- Sc₂PtCdZn₂ (#38): PBE (remark: doubtful: it includes the strain energy of another functional's geometry) formation energy -0.5 eV per atom